Computed values

We ran PBE on GeSi3O8 (space group P312) (P312 order with 50% unlike pairs) (remark: doubtful: it includes the strain energy of another functional's geometry) and found that its total energy with respect to the P3-ordered phase is 0.072 meV per atom.